Relaxed structures from a DFT study of interstitial O near the interface of amorphous Al2O3 on amorphous In3GaZn2O8

They can include metastable forms and reference structures, such as a clean host or a free molecule. Learned potentials proposed many of the starting structures, and made any amorphous part.

A periodic cell (Al52Ga10In30O159Zn20), relaxed in r2SCAN:
271
Lattice="11 0 0 0 11 0 0 0 26.1985" pbc="T T T"
O 7.523 9.483 0.25
O 0.325 10.082 0.205
In 8.249 3.539 0.358
In 2.547 3.77 0.625
O 5.548 7.173 0.625
Zn 6.896 0.24 0.806
Zn 3.572 0.366 0.766
O 9.21 5.213 1
Ga 5.729 5.284 1.039
O 5.962 3.212 1.145
In 3.472 7.478 1.093
In 9.386 9.129 1.071
O 1.317 7.748 1.156
O 3.848 5.236 1.415
In 0.079 6.053 1.393
Zn 0.036 2.457 1.604
O 9.167 2.279 1.707
O 3.266 9.697 1.738
O 3.288 2.058 1.923
Zn 1.328 9.732 1.953
O 1.025 4.02 2.256
O 9.438 7.525 2.422
O 5.838 0.146 2.452
O 0.85 0.828 2.547
O 8.85 10.539 2.577
Zn 8.448 5.76 2.7
In 5.338 2.163 2.8
O 6.514 5.65 2.765
O 3.93 7.29 3.164
Zn 4.128 5.211 3.412
Ga 10.323 0.134 3.494
Ga 2.323 1.562 3.474
Zn 8.848 2.773 3.525
O 0.561 6.55 3.627
In 4.276 9.474 3.574
O 0.251 9.482 3.651
O 7.155 2.004 3.972
O 9.427 4.547 4.01
Ga 10.196 7.779 4.132
O 4.706 3.552 4.223
O 6.154 8.944 4.198
In 7.259 10.73 4.151
O 3.467 0.347 4.303
In 0.641 4.468 4.305
Zn 2.303 7.153 4.282
O 10.037 1.545 4.593
In 6.425 6.915 4.579
O 2.661 5.324 4.822
O 1.76 2.609 4.887
O 8.546 7.18 5.04
O 2.959 8.709 5.258
Zn 1.213 9.539 5.382
O 8.819 10.218 5.598
In 6.289 2.891 5.671
O 6.833 5.028 5.702
O 10.856 8.162 5.93
O 6.28 0.509 5.968
Zn 4.254 0.488 6.064
In 8.951 5.037 6.056
In 3.143 3.926 6.188
O 0.098 4.887 6.293
O 5.259 7.024 6.353
In 9.178 1.113 6.467
Zn 1.202 1.639 6.552
O 4.459 2.367 6.611
O 8.131 3.014 6.768
In 8.872 8.466 6.869
O 1.239 10.691 6.892
Zn 0.381 6.608 7.043
In 3.896 8.24 7.168
Zn 5.905 5.527 7.368
O 10.635 2.001 7.548
O 4.302 10.248 7.63
O 2.102 2.938 7.75
O 9.364 6.481 7.662
O 1.832 7.769 7.903
In 6.437 10.858 7.985
O 4.192 4.77 8.069
O 7.271 8.88 8.135
Ga 0.962 9.51 8.241
O 8.376 0.626 8.366
In 3.979 2.601 8.711
O 5.982 1.872 8.837
O 10.213 9.184 8.84
In 7.836 2.835 8.896
O 6.804 4.965 9.03
In 0.383 3.057 9.139
Zn 8.665 5.652 9.255
O 4.623 8.029 9.516
O 9.47 3.918 9.723
Zn 2.107 7.456 9.841
O 3.213 1.067 9.884
O 1.828 9.607 9.881
In 3.949 10.136 9.851
In 9.321 0.087 10.116
In 4.826 5.231 10.075
In 6.693 8.429 10.109
O 6.03 10.504 10.137
O 10.893 1.348 10.399
O 1.827 3.795 10.432
Ga 10.125 8.089 10.402
O 8.472 7.208 10.476
Zn 1.545 0.471 10.712
O 4.608 3.257 10.721
O 0.425 6.858 10.684
Zn 5.983 1.552 10.852
O 7.999 1.668 10.861
O 3.149 6.312 10.988
O 9.793 9.546 11.547
Ga 3.012 2.861 11.636
O 6.162 6.048 11.591
In 1.345 5.272 11.936
In 9.283 2.764 12.02
O 3.639 9.715 12.035
In 4.302 7.668 12.08
Zn 8.166 6.195 12.187
O 6.192 8.72 12.197
O 2.176 1.365 12.335
O 10.969 3.733 12.556
O 5.352 1.326 12.677
O 8.259 4.453 12.835
Zn 5.435 10.444 12.782
O 2.948 4.203 12.901
O 5.633 6.237 12.99
O 10.101 1.217 13.333
O 8.62 7.629 13.447
Ga 9.851 9.04 13.36
Ga 0.911 1.475 13.634
O 0.549 8.374 13.743
In 2.39 9.457 13.69
O 3.397 7.587 13.935
Zn 4.309 4.887 13.956
O 0.649 5.668 13.968
Ga 5.959 2.081 14.207
In 6.782 8.154 14.215
Al 10.919 4.123 14.293
O 7.793 2.265 14.416
O 5.879 3.888 14.438
Al 7.748 4.133 14.508
O 6.248 10.164 14.588
O 1.339 10.96 14.606
O 0.975 2.834 14.843
O 9.402 9.912 14.918
Al 0.672 7.061 14.954
In 9.262 1.04 15.293
O 9.465 4.133 15.335
O 7.388 5.699 15.474
O 3.067 9.348 15.743
O 4.079 5.73 15.808
Al 3.619 7.596 15.807
O 5.292 1.474 15.878
O 10.223 7.252 15.941
O 5.631 7.616 15.894
O 1.94 6.814 16.118
Al 6.156 10.928 16.171
Al 1.842 10.498 16.291
O 3.016 3.458 16.397
Al 5.766 5.752 16.387
Al 8.724 6.425 16.436
Al 9.776 8.963 16.368
Al 1.31 2.612 16.614
Al 2.44 5.131 16.628
O 7.817 0.273 16.755
O 10.46 1.967 16.825
O 8.175 8.183 16.784
O 2.136 1.088 16.893
Al 4.551 2.782 16.923
O 0.657 4.324 17.006
O 0.306 9.717 16.953
Al 9.793 3.636 17.192
O 5.716 4.125 17.259
O 5.511 9.787 17.354
Al 6.509 8.229 17.476
O 8.033 2.841 17.721
O 8.873 5.189 17.699
O 3.858 7.717 17.827
O 6.577 6.386 17.957
Al 7.246 4.362 18.148
Al 7.894 1.187 18.28
Al 4.097 9.371 18.324
O 2.604 10.218 18.251
O 4.239 1.953 18.437
O 2.544 5.309 18.398
Al 2.562 1.108 18.713
O 1.45 2.576 18.731
Al 0.844 9.615 18.683
Al 2.697 6.95 18.922
Al 1.08 4.385 19.003
O 10.199 3.507 19.093
O 6.473 0.585 19.167
O 1.318 7.992 19.155
O 6.779 8.532 19.239
O 9.294 0.874 19.328
O 10.139 9.102 19.261
Al 10.855 1.86 19.407
O 0.039 5.775 19.432
O 0.778 0.222 19.515
Al 7.175 6.804 19.691
O 7.441 4.716 19.883
Al 9.419 5.035 19.85
Al 10.636 7.446 19.896
Al 5.07 1.534 19.962
O 8.891 6.812 19.995
O 4.512 9.37 20.13
Al 9.446 10.365 20.245
Al 6.359 9.999 20.276
O 3.322 0.902 20.419
O 3.413 6.795 20.528
O 1.822 4.32 20.853
O 5.902 6.406 20.877
O 5.869 2.838 20.967
O 7.947 10.201 21.066
O 0.407 1.927 21.195
Al 6.099 4.645 21.307
Al 4.796 7.784 21.286
Al 0.922 0.224 21.405
O 5.544 0.366 21.387
O 2.034 9.844 21.533
Al 3.759 10.488 21.477
O 9.785 4.662 21.579
Al 2.907 5.505 21.609
O 0.097 7.463 21.613
O 10.385 10.434 21.715
Al 1.332 3.108 22.031
O 6.133 8.794 21.984
O 4.327 4.594 22.202
Al 6.464 1.692 22.291
Al 1.655 8.169 22.37
Al 0.061 5.77 22.477
O 3.583 8.291 22.57
O 8.13 2.282 22.671
Al 7.524 9.58 22.656
O 7.145 4.85 22.82
O 1.844 6.316 22.764
Al 8.779 4.073 22.918
O 2.715 2.425 22.985
O 0.594 4.051 23.286
O 3.938 10.922 23.295
O 0.962 0.438 23.424
Al 10.43 10.03 23.412
Al 4.097 3.406 23.496
O 8.954 8.921 23.474
O 7 0.091 23.576
O 5.542 2.386 23.683
O 9.809 5.905 23.76
Al 2.6 0.872 23.859
O 0.71 8.821 23.855
O 4.967 6.45 24.091
Al 8.48 1.482 24.244
Al 6.516 5.769 24.217
Al 4.097 7.916 24.197
Al 5.369 10.81 24.346
Al 9.22 7.392 24.408
O 9.789 0.33 24.571
O 9.299 3.374 24.57
O 7.519 7.123 24.831
O 5.335 9.106 24.82
Al 0.031 3.875 24.922
O 3.97 3.4 25.286
O 2.775 8.052 25.342
Al 0.486 0.629 25.352
O 2.308 0.643 25.546
Al 5.648 2.597 25.585
O 6.557 4.617 25.567
Al 0.981 8.422 25.615
O 7.42 1.797 25.65
O 5.152 0.769 25.836
O 0.412 2.357 25.844
O 10.226 7.774 25.808
Al 6.508 8.216 25.814
O 0.984 4.968 25.942

A periodic cell (Al52Ga10In30O159Zn20), relaxed in r2SCAN:
271
Lattice="11 0 0 0 11 0 0 0 26.1985" pbc="T T T"
O 7.526 9.459 0.249
O 0.35 10.117 0.204
In 8.293 3.51 0.307
In 2.533 3.765 0.6
O 5.57 7.132 0.622
Zn 6.884 0.206 0.832
Zn 3.556 0.377 0.77
Ga 5.73 5.238 1.043
O 9.236 5.188 0.995
O 5.946 3.183 1.147
In 3.493 7.463 1.098
In 9.39 9.148 1.092
O 1.341 7.767 1.177
O 3.846 5.223 1.412
In 0.085 6.075 1.402
Zn 0.032 2.495 1.574
O 9.169 2.272 1.709
O 3.268 9.702 1.727
O 3.276 2.071 1.915
Zn 1.331 9.74 1.957
O 1.035 4.019 2.272
O 9.397 7.52 2.42
O 5.819 0.121 2.462
O 0.844 0.852 2.536
O 8.826 10.558 2.572
Zn 8.442 5.729 2.685
In 5.311 2.145 2.803
O 6.51 5.619 2.763
O 3.94 7.29 3.172
Zn 4.095 5.195 3.401
Ga 10.32 0.156 3.459
Ga 2.308 1.59 3.465
Zn 8.843 2.763 3.525
O 0.535 6.556 3.614
O 0.217 9.491 3.625
In 4.271 9.5 3.559
O 7.14 1.997 3.94
O 9.417 4.535 4.016
Ga 10.144 7.767 4.123
O 4.677 3.542 4.228
O 6.125 8.951 4.234
In 7.252 10.726 4.158
O 3.497 0.398 4.27
In 0.621 4.481 4.309
Zn 2.283 7.162 4.254
In 6.383 6.903 4.548
O 10.024 1.523 4.606
O 2.636 5.331 4.812
O 1.749 2.61 4.905
O 8.492 7.157 5.032
O 2.892 8.752 5.215
Zn 1.124 9.53 5.391
O 8.779 10.186 5.62
In 6.308 2.879 5.652
O 6.818 5.004 5.679
O 10.783 8.147 5.895
Zn 4.271 0.517 6.029
O 6.3 0.528 5.967
In 8.931 5.019 6.066
In 3.152 3.917 6.155
O 0.084 4.897 6.301
O 5.174 6.99 6.301
In 9.206 1.057 6.486
Zn 1.178 1.655 6.56
O 4.48 2.382 6.613
O 8.159 2.963 6.726
In 8.817 8.424 6.868
O 1.056 10.72 6.874
Zn 0.329 6.62 7.067
In 3.82 8.285 7.102
Zn 5.885 5.529 7.318
O 10.619 2.095 7.542
O 4.278 10.318 7.572
O 9.32 6.456 7.668
O 2.111 2.916 7.762
O 1.677 7.825 7.874
O 4.171 4.753 8.023
In 6.424 10.808 7.969
O 7.182 8.803 8.112
Ga 0.877 9.54 8.264
O 8.384 0.585 8.377
In 4.013 2.579 8.698
O 6.861 4.79 8.847
O 5.981 1.792 8.858
In 7.845 2.794 8.854
O 10.137 9.201 8.876
In 0.399 3.118 9.162
O 4.097 8.089 9.22
Zn 8.601 5.65 9.296
O 9.466 3.908 9.742
Zn 2.28 7.516 9.802
In 3.892 10.134 9.839
O 1.735 9.762 9.885
O 3.27 1.111 9.959
In 4.811 5.248 9.982
O 5.991 10.399 10.102
In 9.339 0.085 10.162
In 6.828 8.417 10.153
O 10.879 1.414 10.4
Ga 10.192 8.077 10.431
O 1.861 3.841 10.461
O 8.59 7.166 10.527
Zn 1.546 0.566 10.719
O 4.663 3.296 10.696
O 0.604 6.954 10.65
O 6.034 6.612 10.829
Zn 5.998 1.531 10.855
O 8.004 1.664 10.86
O 3.211 6.331 11.064
Ga 3.074 2.914 11.633
O 9.822 9.535 11.581
In 9.281 2.908 11.913
In 1.413 5.372 11.947
O 3.747 9.579 12.022
Zn 7.621 6.25 12.23
In 4.575 7.534 12.207
O 2.171 1.464 12.345
O 6.395 8.794 12.281
O 10.899 3.952 12.524
O 5.381 1.287 12.675
O 8.065 4.454 12.744
Zn 5.504 10.408 12.806
O 3.119 4.315 12.871
O 10.069 1.362 13.322
O 5.884 6.407 13.445
Ga 9.835 8.931 13.362
O 8.64 7.52 13.519
Ga 0.889 1.477 13.638
In 2.431 9.393 13.626
O 0.578 8.347 13.727
Zn 4.433 5.126 13.953
O 0.878 5.657 14.036
O 3.4 7.505 13.968
Ga 5.938 2.056 14.218
Al 10.942 4.213 14.272
O 5.798 3.86 14.398
In 6.867 8.162 14.397
O 7.763 2.345 14.527
Al 7.653 4.181 14.454
O 1.359 10.933 14.53
O 6.243 10.175 14.655
O 0.954 2.877 14.81
O 9.425 9.9 14.892
Al 0.768 7.08 14.971
In 9.221 1.018 15.263
O 9.475 4.45 15.29
O 7.314 5.599 15.576
O 3.063 9.338 15.706
O 5.273 1.478 15.893
O 4.07 5.719 15.881
O 10.282 7.227 15.909
Al 3.643 7.594 15.867
O 5.605 7.62 16.027
Al 8.894 6.154 16.214
O 1.959 6.842 16.212
Al 1.815 10.479 16.237
Al 6.141 10.939 16.227
Al 9.763 8.904 16.336
O 2.982 3.443 16.42
Al 5.741 5.777 16.491
Al 1.282 2.619 16.591
O 10.415 2.019 16.743
Al 2.444 5.132 16.654
O 8.163 8.132 16.676
O 7.815 0.291 16.775
O 2.058 1.065 16.874
Al 4.534 2.791 16.934
O 0.296 9.688 16.933
O 0.636 4.314 17.055
Al 9.792 3.629 17.29
O 5.695 4.112 17.316
O 5.529 9.792 17.416
Al 6.568 8.213 17.507
O 8.905 5.193 17.726
O 8.043 2.862 17.76
O 3.841 7.726 17.868
O 6.567 6.356 18.054
Al 7.253 4.404 18.162
O 2.604 10.206 18.24
Al 7.906 1.201 18.3
O 4.216 1.909 18.42
O 2.546 5.291 18.427
Al 4.105 9.368 18.356
Al 2.542 1.075 18.696
Al 0.836 9.595 18.665
O 1.435 2.544 18.751
Al 2.687 6.941 18.936
Al 1.095 4.36 19.034
O 6.489 0.593 19.195
O 10.201 3.483 19.159
O 1.307 7.98 19.175
O 9.31 0.864 19.34
O 6.846 8.538 19.262
O 10.135 9.083 19.269
O 0.781 0.192 19.532
Al 10.87 1.842 19.471
O 0.052 5.744 19.506
Al 7.202 6.806 19.73
Al 5.053 1.514 19.947
O 7.472 4.69 19.921
Al 9.421 5.02 19.921
Al 10.645 7.433 19.924
O 8.91 6.797 20.069
O 4.537 9.355 20.152
Al 6.382 9.992 20.295
Al 9.458 10.349 20.258
O 3.326 0.869 20.417
O 3.431 6.783 20.531
O 5.851 2.827 20.949
O 1.855 4.281 20.855
O 5.924 6.396 20.906
O 7.964 10.207 21.1
O 0.422 1.899 21.234
Al 6.103 4.634 21.303
Al 4.811 7.767 21.298
Al 0.941 0.191 21.419
O 5.543 0.349 21.407
Al 3.772 10.468 21.494
Al 2.933 5.481 21.597
O 0.123 7.443 21.642
O 2.056 9.819 21.555
O 9.766 4.653 21.667
O 10.405 10.402 21.728
Al 1.371 3.081 22.047
O 6.157 8.771 21.99
O 4.345 4.574 22.201
Al 6.421 1.693 22.26
Al 1.686 8.15 22.393
Al 0.108 5.747 22.52
O 3.612 8.273 22.587
O 8.111 2.165 22.67
Al 7.558 9.52 22.668
O 7.15 4.781 22.821
O 1.891 6.304 22.756
Al 8.723 3.899 22.88
O 2.755 2.386 22.972
O 0.668 4.049 23.287
O 3.943 10.89 23.322
O 0.971 0.415 23.443
Al 10.467 10.005 23.428
Al 4.112 3.391 23.5
O 8.995 8.879 23.484
O 7.021 0.005 23.635
O 5.554 2.359 23.683
Al 2.61 0.858 23.875
O 10.057 5.94 23.931
O 0.742 8.801 23.875
O 5.007 6.414 24.09
Al 8.362 1.272 24.23
Al 6.553 5.723 24.222
Al 4.118 7.868 24.21
Al 5.367 10.755 24.373
O 9.28 3.451 24.539
Al 9.286 7.379 24.458
O 9.785 0.293 24.573
O 7.569 7.076 24.829
O 5.353 9.055 24.832
Al 10.982 4.029 24.89
O 3.984 3.392 25.282
Al 0.471 0.686 25.352
O 2.797 8.029 25.352
O 2.297 0.721 25.564
Al 5.652 2.576 25.596
O 6.571 4.573 25.571
Al 1.006 8.436 25.64
O 7.421 1.757 25.657
O 5.149 0.742 25.841
O 0.367 2.432 25.812
Al 6.539 8.167 25.814
O 10.244 7.815 25.869
O 1.014 5.015 25.962

A periodic cell (Al52Ga10In30O159Zn20, charge +1, net moment 1 μB), relaxed in r2SCAN:
271
Lattice="11 0 0 0 11 0 0 0 26.1985" pbc="T T T"
O 7.534 9.475 0.241
O 0.328 10.062 0.207
In 8.235 3.519 0.393
In 2.54 3.726 0.646
O 5.536 7.154 0.633
Zn 6.949 0.243 0.811
Zn 3.603 0.319 0.77
O 9.216 5.176 1.021
Ga 5.718 5.26 1.052
In 3.457 7.436 1.101
In 9.392 9.11 1.066
O 5.962 3.186 1.156
O 1.309 7.726 1.168
O 3.839 5.203 1.417
In 0.078 6.023 1.418
Zn 0.037 2.402 1.626
O 9.17 2.227 1.694
O 3.266 9.655 1.729
O 3.285 2.02 1.907
Zn 1.331 9.714 1.952
O 1.034 3.945 2.287
O 5.838 0.098 2.419
O 9.425 7.49 2.392
O 8.837 10.527 2.544
O 0.849 0.764 2.557
Zn 8.441 5.728 2.718
In 5.314 2.109 2.788
O 6.509 5.612 2.762
O 3.937 7.237 3.167
Zn 4.091 5.162 3.41
Ga 10.3 0.078 3.506
Ga 2.32 1.525 3.452
Zn 8.856 2.738 3.505
O 0.545 6.482 3.61
O 0.22 9.421 3.617
In 4.275 9.442 3.551
O 7.153 1.97 3.914
O 9.424 4.502 4.023
Ga 10.178 7.719 4.091
In 7.249 10.686 4.108
O 4.678 3.505 4.219
O 6.133 8.912 4.223
O 3.534 0.357 4.253
In 0.619 4.407 4.33
Zn 2.291 7.096 4.256
O 10.053 1.523 4.574
In 6.368 6.867 4.558
O 2.619 5.269 4.824
O 1.768 2.547 4.886
O 8.513 7.103 4.981
O 2.915 8.698 5.181
Zn 1.148 9.466 5.35
O 8.87 10.162 5.488
In 6.318 2.857 5.611
O 6.823 4.973 5.675
O 6.333 0.494 5.938
O 10.825 8.067 5.882
Zn 4.29 0.487 6.012
In 3.167 3.845 6.141
In 8.926 4.998 6.063
O 0.072 4.79 6.348
O 5.107 6.893 6.259
In 9.149 1.045 6.411
Zn 1.202 1.522 6.489
O 4.529 2.344 6.624
O 8.148 2.945 6.734
In 8.858 8.394 6.757
O 1.274 10.599 6.851
Zn 0.342 6.538 7.07
In 3.828 8.251 7.061
Zn 5.832 5.447 7.301
O 10.654 1.776 7.555
O 4.279 10.293 7.582
O 2.123 2.82 7.701
O 9.319 6.434 7.666
O 7.106 8.742 7.796
O 1.732 7.736 7.862
In 6.39 10.769 7.946
O 4.147 4.678 8.071
Ga 0.935 9.458 8.216
O 8.32 0.517 8.284
In 3.991 2.518 8.692
In 7.788 2.747 8.828
O 10.165 9.182 8.811
O 5.947 1.698 8.935
O 6.816 4.809 8.897
In 0.397 3.044 8.971
O 4.282 8.003 9.158
Zn 8.628 5.57 9.298
O 9.488 3.805 9.608
In 6.464 8.081 9.627
Zn 2.248 7.449 9.78
In 3.933 10.093 9.839
O 1.796 9.642 9.855
O 3.234 1.062 9.984
In 4.791 5.179 10.023
In 9.297 10.951 9.998
O 6.056 10.1 10.13
O 10.823 1.328 10.373
O 1.744 3.704 10.428
O 8.444 7.258 10.353
Ga 10.138 8.037 10.356
O 0.489 6.865 10.595
Zn 1.488 0.436 10.672
O 4.614 3.237 10.731
O 8.012 1.536 10.803
Zn 6.004 1.62 10.913
O 3.155 6.272 11.046
O 5.931 6.58 11.035
O 9.863 9.511 11.523
Ga 2.981 2.771 11.565
In 9.553 2.568 11.694
O 7.797 4.226 11.751
In 1.358 5.291 11.851
O 3.786 9.532 12.01
Zn 7.633 7.036 12.148
O 2.103 1.304 12.321
In 4.432 7.46 12.267
O 10.639 4.075 12.447
O 5.397 1.186 12.666
O 7.695 5.043 12.789
O 6.251 8.442 12.812
Zn 5.574 10.286 12.768
O 2.868 4.086 12.87
O 10.105 1.258 13.325
Ga 9.97 9.077 13.336
O 8.749 7.689 13.582
Ga 0.913 1.423 13.677
O 0.652 8.427 13.745
In 2.512 9.475 13.672
O 0.837 5.682 13.99
O 3.407 7.529 14.011
Ga 5.937 2.025 14.183
Al 10.883 4.242 14.165
O 5.71 3.881 14.251
O 7.759 2.443 14.411
Zn 3.857 4.484 14.378
Al 7.52 4.226 14.483
O 1.402 10.953 14.623
O 0.881 2.909 14.743
In 7.164 8.565 14.704
O 6.352 10.492 14.678
Al 0.746 7.11 14.935
O 9.437 9.963 14.901
O 9.365 4.548 15.031
In 9.164 1.089 15.247
O 7.258 5.741 15.446
O 3.117 9.395 15.744
O 5.257 1.606 15.915
O 4.054 5.781 15.91
O 10.227 7.274 15.891
Al 3.647 7.645 15.868
Al 8.96 6.033 16.021
O 5.624 7.712 15.999
O 1.922 6.898 16.199
Al 6.129 0.092 16.311
O 2.997 3.549 16.276
Al 1.876 10.529 16.325
Al 9.802 8.975 16.372
Al 1.217 2.672 16.519
Al 5.744 5.896 16.466
O 10.379 2.093 16.708
Al 2.357 5.215 16.701
O 8.109 8.458 16.695
O 7.813 0.43 16.799
O 2.056 1.174 16.894
Al 4.531 2.892 16.958
O 0.623 4.347 17.026
O 0.322 9.737 16.966
O 5.729 4.203 17.245
Al 9.777 3.606 17.441
O 5.504 9.872 17.421
Al 6.54 8.3 17.547
O 8.888 5.189 17.571
O 8.032 2.914 17.837
O 3.845 7.766 17.884
O 6.605 6.433 18.022
Al 7.254 4.484 18.154
O 2.598 10.286 18.22
Al 7.904 1.256 18.363
Al 4.087 9.421 18.366
O 4.201 2.058 18.454
O 2.533 5.329 18.454
Al 2.534 1.171 18.73
Al 0.838 9.651 18.708
O 1.418 2.615 18.81
Al 2.7 6.984 18.975
Al 1.103 4.406 19.123
O 6.459 0.644 19.18
O 10.189 3.522 19.215
O 1.324 8.031 19.189
O 6.815 8.584 19.29
O 10.142 9.127 19.281
O 9.322 0.91 19.371
O 0.026 5.789 19.461
O 0.792 0.247 19.572
Al 10.878 1.88 19.559
Al 7.199 6.851 19.744
O 7.49 4.779 19.903
Al 10.652 7.474 19.933
Al 5.062 1.592 19.978
Al 9.421 5.077 19.985
O 8.912 6.85 20.067
O 4.51 9.402 20.155
Al 6.356 10.043 20.32
Al 9.454 10.382 20.279
O 3.338 0.931 20.409
O 3.417 6.809 20.569
O 1.822 4.345 20.917
O 5.912 6.436 20.908
O 5.894 2.88 20.973
O 7.95 10.257 21.094
O 0.418 1.936 21.292
Al 6.11 4.676 21.344
Al 4.801 7.809 21.322
O 5.546 0.414 21.399
Al 0.932 0.223 21.492
Al 3.771 10.531 21.492
O 0.13 7.461 21.645
O 2.059 9.858 21.554
O 9.825 4.661 21.654
Al 2.924 5.531 21.67
O 10.393 10.426 21.749
O 6.137 8.836 21.988
Al 1.352 3.125 22.108
O 4.34 4.602 22.222
Al 6.482 1.722 22.31
Al 1.678 8.186 22.408
Al 0.089 5.783 22.553
O 3.593 8.295 22.602
O 8.147 2.304 22.695
Al 7.532 9.601 22.678
O 7.16 4.871 22.845
O 1.863 6.332 22.828
O 2.742 2.43 23.01
Al 8.795 4.104 22.989
O 3.959 10.934 23.304
O 0.994 0.444 23.442
O 0.625 4.073 23.354
Al 10.415 10.005 23.444
Al 4.115 3.421 23.526
O 8.947 8.906 23.484
O 7.008 0.101 23.589
O 5.562 2.412 23.695
O 9.787 5.894 23.79
Al 2.63 0.879 23.895
O 0.718 8.828 23.873
O 4.959 6.434 24.095
Al 6.509 5.765 24.249
Al 4.098 7.904 24.228
Al 8.502 1.493 24.263
Al 9.2 7.383 24.433
Al 5.384 10.797 24.361
O 9.804 0.325 24.578
O 9.317 3.361 24.609
O 5.337 9.096 24.834
O 7.507 7.117 24.858
Al 0.041 3.853 24.979
O 3.972 3.386 25.306
Al 0.507 0.606 25.367
O 2.77 8.033 25.357
O 2.324 0.612 25.568
Al 5.652 2.583 25.599
O 6.554 4.602 25.584
Al 0.982 8.405 25.632
O 7.428 1.786 25.659
O 5.16 0.764 25.835
O 10.229 7.763 25.806
Al 6.5 8.21 25.843
O 0.445 2.333 25.866
O 0.989 4.954 25.985
